DFT results

TaRhTe4 in Pmn2_1, No. 31 by MACE-MPA-0 (machine-learned potential) (remark: doubtful: it includes the strain energy of another functional's geometry) => formation energy per atom -0.42 eV per atom
monoclinic ZrO2, (010) face, slab thickness = 10.5 Å by PBE => mean nearest-neighbour distance 2.045 Å, slab thickness d between the centres of the outermost atoms 9.470 Å, shortest nearest-neighbor distance 1.929 Å